Computed values

r2SCAN run on polar orthorhombic (Pca21) Hf0.5Zr0.5O2 with Ge on 3.12% of the cation sites and Ce on 3.12% of the cation sites, stress-free, one quasi-random Hf15Zr15GeCeO64 cell, uniform polarization reversal through the tetragonal structure (remark: the same calculation in r2SCAN+rVV10 missed its lab check; real films switch at far lower fields) finished: intrinsic E_c from the steepest slope of the path (forward) = 10.6 MV/cm, E_c,int from the path's maximum slope, backward direction = 9.2 MV/cm
harmonic transition-state theory on rev-vdW-DF2 run on Cl elimination from adsorbed MoCl5 to adsorbed MoCl4 on Si-terminated Mo3Si(110) already carrying 7.4 Cl/nm², 1.35 nm² surface supercell (remark: this method missed its lab check on clean surfaces' barriers; the layer rearranges into a higher form than its reference, and a lower one may exist; may be too fast, as any rise to the separated fragments isn't counted) finished: log10 k_fwd (s⁻¹) at 200 °C = 1.7, log10 k_fwd (s⁻¹) at 300 °C = 3.1, log10 k_fwd (s⁻¹) at 400 °C = 4.0, log10 of the reactive sticking coefficient at 300 °C, neglecting site blocking by the layer = -7.2
LAK ΔSCF on r2SCAN geometries run on amorphous Ga-Zn-O with Ga:Zn = 1:5, O atom (of those within 4 Å) whose 1s level changes most at an O vacancy (charge +2) (remark: not checked against measurements; a learned potential made the glass; without the cell's charged background, about 0.2 eV higher per unit of positive charge; some sites include a lasting rearrangement of the glass) finished: mean shift in O 1s core-electron binding energy (ΔCEBE) across 29 sites, measured from the oxygen average in the defect-free film = 0.41 eV, O 1s core-level binding energy shift relative to the O average in the defect-free film (minimum over 29 sites) = -0.86 eV, highest O 1s core-level shift among 29 sites, relative to the mean O 1s binding energy of the defect-free film = 1.29 eV, chemical shift of the O 1s binding energy with respect to its average in the defect-free film, averaged over the 5 O atoms bound to 1 Ga and 2 Zn = 0.53 eV, chemical shift of the O 1s binding energy with respect to its average in the defect-free film, averaged over the 12 O atoms bound to 1 Ga and 3 Zn = 0.51 eV, O 1s XPS binding-energy shift from the element's average in the defect-free film (mean over the 3 sites 3-fold coordinated by Zn) = -0.57 eV
HSE06 on r2SCAN+rVV10 geometries run on antipolar orthorhombic (Pbca) ZrO2 with N on 3.12% of the anion sites and Cl on 3.12% of the anion sites, stress-free, Zr32O60N2Cl2 cell (remark: not checked against measurements) finished: highest occupied electronic level measured from that of the polar Pca2_1 structure, with energies lined up at the anions = 0.02 eV, CBM position referenced to the CBM of the polar Pca21 phase, using anion alignment = -0.08 eV
detailed balance with unit sticking on optB88-vdW//rev-vdW-DF2 run on Cu(hfac)2 adsorbed on Al/Cu-terminated θ-CuAl2(101), hfac: hexafluoroacetylacetonate (remark: the same calculation in rev-vdW-DF2 missed its lab check on binding energies; a bond is so stretched that an adsorbate may be little more than its pieces; some starts fell apart, so it may be short-lived) finished: log10 of the rate constant for desorption in s⁻¹ at 200 °C = -26.4, log10 of the rate constant for desorption in s⁻¹ at 300 °C = -18.6, log10 of the rate constant for desorption in s⁻¹ at 400 °C = -13.2
rev-vdW-DF2 run on surface reaction SiH3CH3* → SiH2CH3* + H* on silicon-terminated NbSi2(10-12) precovered with 7.8 CH3O/nm², 1.53 nm² surface supercell (remark: this method missed its lab check on clean surfaces' barriers; the surface itself rearranges; the layer rearranges into a higher form than its reference, and a lower one may exist; the barrier may be far too high, as the top wasn't joined to the reactant; no saddle, as the path falls straight to the products) finished: maximum energy along the proposed reaction path, relative to the gas-phase reactant = 0.89 eV
PBEsol (partly with r2SCAN force constants) + T-matrix and Boltzmann transport run on alpha-Ga2O3 in R-3c, interstitial Ni, charge +2, 2 unpaired electrons, no free-carrier scattering, 1e20 defects/cm³, 300 K, relaxation-time approximation (remark: the same calculation in r2SCAN missed its lab check on dopants that give free carriers; the defect's scattering is probably a little low; leaves out scattering by the defect's spin or reorientation) finished: frequency below which phonons carry 50% of the heat = 2.2 THz, phonon MFP at 50% thermal conductivity accumulation = 58 nm
PBEsol on HSE06 geometries run on HfZrO4 (HZO) in Pc, strontium-nitrogen pair (SrHf–NO), polar orthorhombic phase, Hf and Zr in alternate (001) planes, charge +2, spin 1/2, on the O site with 2 Hf and 1 Zr at a mean 2.11 Å, about C1 symmetry, nucleus: Hf with 7 O at 2.01 to 2.35 Å and 1 N at 2.65 Å, 2.65 Å from the atom with the most spin (remark: the isotropic part lacks core polarization) finished: Hf-177 isotropic HFCC = 3.08 MHz, ¹⁷⁷Hf anisotropic hyperfine parameter b (A∥ = a + 2b) = 0.75 MHz
HISS run on C on O's site near the interface of amorphous HfO2 on amorphous InGaZnO4, 3.1 Å into the amorphous InGaZnO4 from interface 1 (remark: one site in one model; shallow levels aren't counted; includes a wider rearrangement of the stack) finished: stable charge state across the a-InGaZnO4 band gap = 6 e
r2SCAN+rVV10 run on wurtzite AlN co-doped with 25% Mg and 25% Hf on the cation sublattice, with the dopants forming complete columns along the c axis, Al24Mg12Hf12N48 cell at its equilibrium lattice parameters finished: static dielectric constant perpendicular to c at fixed strain = 9.00, ε_zz (static, z ∥ c) at constant strain = 16.22
r2SCAN+rVV10 run on EtSH adsorbed on GaN(10-10), with one NH2 on each top Ga and one H on each top N, 1.01 intact molecules per nm² finished: shortest donor-H-to-acceptor distance in S-H···N hydrogen bonds from the adsorbate = 2.07 Å, maximum change in S–H bond length upon adsorption = 0.021 Å
harmonic transition-state theory on RPBE//rev-vdW-DF2 run on the reaction Mo(N(CH3)2)4* → Mo(N(CH3)2)3* + N(CH3)2* on Si-terminated tetragonal MoSi2(112) precovered with 3.6 N(CH3)2 per nm², 1.65 nm² cell (remark: may be too fast, as any rise to the separated fragments isn't counted; the reactant is unbound in this method, so this means little) finished: log10 k_fwd (s⁻¹) at 200 °C = -21.8, log10 k_fwd (s⁻¹) at 300 °C = -16.0, log10 k_fwd (s⁻¹) at 400 °C = -11.9
r2SCAN + transition-state theory with a kT/h prefactor run on regular Si-Si bond adjacent to the SiO2-on-relaxed-Si0.5Ge0.5(001) interface, 0.7 Å into the Si0.5Ge0.5 from interface 2, total charge 0, reaction: Si-Si + H2O → Si-OH + H-Si (remark: one path at one site in one model; not checked against measurements) finished: lg(k_f/s⁻¹), ZPE-corrected, at 125 °C = -6.8, lg(k_f/s⁻¹), ZPE-corrected, at 400 °C = 1.5, log10 of the backward rate constant in s⁻¹, including ZPE correction, at 125 °C = -5.5, log10 of the backward rate constant in s⁻¹, including ZPE correction, at 400 °C = 2.2
PBEsol + a Boltzmann size-effect model run on C14 YOs2, (10-10)-oriented single crystal, current direction [-12-10], completely diffuse boundary scattering at the surfaces (remark: not checked against measurements; its bulk resistivity comes from a calculation that missed its lab check; the phonons aren't converged; the lattice has imaginary phonons at 295 K in one or more functionals; the mean free path is too short for Boltzmann transport to be reliable) finished: 295 K resistivity of a square nanowire, 5 nm × 5 nm cross-section = 109 μΩ-cm, 295 K resistivity of a square nanowire, 10 nm × 10 nm cross-section = 97.3 μΩ-cm, 295 K resistivity of a square nanowire, 20 nm × 20 nm cross-section = 91.7 μΩ-cm
rev-vdW-DF2 run on single Ag atom adsorbed on monolayer 1T-SnS2 (remark: the same calculation in r2SCAN+rVV10 missed its lab check on barriers) finished: surface migration energy by the hopping mechanism, easiest direction = 0.279 eV
PBE0-D3(BJ)/SMD//B3LYP-D4 run on the aqueous cleavage of the Ti-O bond of Ti(OH)3-OTi(OH)3 (a cluster model of TiO2) by water, 4 further explicit waters, in pure water, hydrolysis (remark: this method missed its lab check; includes the metal's uptake of water; the metal may hold too few waters; forms with a further bridge, which can be much lower, were left out) finished: Gibbs free energy of the reactant complex relative to the separated reactants at 25 °C = 16.4 kJ mol⁻¹, ΔG‡ (Ti–O cleavage, 25 °C, vs. separated reactants) = 56.7 kJ mol⁻¹, Gibbs free energy of the product complex relative to the separated reactants at 25 °C = 46.3 kJ mol⁻¹
r2SCAN run on Nb4N3 in I4/mmm, zinc replacing niobium (ZnNb), most stable of the symmetry-inequivalent sites finished: Bader charge on Zn = 0.63 e, Zn magnetic moment = 0 μ_B, defect relaxation volume = -1.0 Å^3, d_min(Zn-N) = 2.25 Å, d_min(Zn-Nb) = 2.78 Å
DLPNO-CCSD(T)/CBS//B3LYP-D4 plus ωB97M-V/SMD solvation run on reaction of the HF2⁻ anion with GeH2(SiH3)–SiH3 (model compound for SiGe) that cleaves the Ge–Si linkage in water, no added explicit water, 1 mol L⁻¹ etchant, direct reaction path bypassing any adduct (remark: this method missed its lab check; with so few waters the separated reactants lie too high, so the etchant seems too reactive) finished: Gibbs free energy of the reactant complex relative to the separated reactants at 25 °C = 28.2 kJ mol⁻¹, Gibbs energy of the transition state relative to the separated reactants (2 Ge-F bonds form, Ge-Si breaks and H transfer, 25 °C) = 155.7 kJ/mol, Gibbs free energy of the product complex relative to the separated reactants at 25 °C = 35.0 kJ mol⁻¹
DD-PBE0 on HSE06 geometries run on Si2N2O in Cmc21, F on O's site next to N on O's site, charge +1, spin 1/2, about Cs symmetry, nucleus: Si with 3 N at 1.68 Å and 1 F at 1.78 Å, 3.17 Å from the atom with the most spin, mean of 2 alike finished: spin-up minus spin-down electron count in the atom's Voronoi cell = 0.000 electrons
ωB97M-V//ωB97X-D3(BJ) run on gas-phase dissociation PCl2(hmds)⁺ → PCl2⁺ + hmds, hmds: bis(trimethylsilyl)amido (remark: not checked against measurements) finished: dissociation energy D_0 = 4.01 eV
ωB97M-V//ωB97X-D3(BJ) run on gas-phase dissociative ionization CoCl2(thf) + e⁻ → CoCl2 + C4H8O⁺ + 2 e⁻, thf: tetrahydrofuran (remark: not checked against measurements) finished: thermochemical threshold at 0 K = 10.23 eV
r2SCAN on HSE06 geometries run on tetragonal SrTiO3 in I4/mcm, Os on Ti's site, charge +1, spin 3/2, about C1 symmetry, nucleus: Os with 6 O at 1.93 to 1.96 Å, part of the defect and with the most spin (remark: transition-metal guests' couplings missed their lab check; some of the distortion may be the host's own; the orbital term is left out, and may be large; the isotropic part lacks core polarization; in a test radical the isotropic part was over 25% off the all-electron value) finished: axial part b of the ¹⁸⁹Os hyperfine interaction (A∥ = a_iso + 2b) = 0.13 MHz
r2SCAN run on IrO2 in P42/mnm, interstitial Ag finished: Bader charge on Ag = 0.71 e, Ag magnetic moment = 0 μ_B, defect relaxation volume = 13.0 Å^3, d_min(Ag-O) = 2.16 Å, d_min(Ag-Ir) = 2.53 Å
r2SCAN run on a-InGaZnO (In:Ga:Zn = 3:2:1), O atom (bonded to 3 In and 1 Zn; 2.90 Å from the defect) at an O vacancy holding one H (charge -1; as H on metal; the missing O was bonded to 2 In and 1 Ga; nearest metals Ga at 1.9 Å, In at 2.3 Å, In at 2.3 Å, In at 3.3 Å and In at 3.5 Å) (remark: not checked against measurements; a learned potential made the glass; it may ionize in a larger cell; metals trap two of the electrons, and in HSE06 such forms are almost never as stable as charge +1; without the cell's charged background, about 0.2 eV higher per unit of positive charge; with the core hole its sign may differ) finished: initial-state O 1s core-level shift (CLS) from the mean O binding energy in the defect-free film = -0.33 eV, initial-state O 1s core-level binding energy shift relative to the same atom in the defect-free structure = 0.10 eV